Simulation summary

cuprite-type silver oxide, neutral silver-site vacancy, 24-site supercell by r2SCAN+D4 -> computed largest E$_{g}$ near the Fermi energy 0.430 eV, computed energy of the lowest unoccupied state relative to the highest occupied state 0.000 eV [experimental value: undoped Ag2O (Pn-3m): band gap = 1.2 eV (300 K)]